Simulation summary

According to r2SCAN, Ta2Ni9Cu (C2/m, #12) has a mean imaginary relative permittivity ε″ due to interband transitions in the 800–2500 nm range of 49.8, a ⟨σ_abs⟩/V over the 700–1350 nm band for a small sphere in H₂O of 4.5 μm² per μm³ and a ⟨σ_abs⟩/V over the 400–700 nm band for a small sphere in H₂O of 12.9 μm² per μm³.
At the r2SCAN level, MgHfPd (P4/nmm, #129) shows a mean imaginary relative permittivity ε″ due to interband transitions in the 800–2500 nm range of 22.2, a ⟨σ_abs⟩/V over the 700–1350 nm band for a small sphere in H₂O of 6.9 μm² per μm³ and a ⟨σ_abs⟩/V over the 400–700 nm band for a small sphere in H₂O of 13.7 μm² per μm³.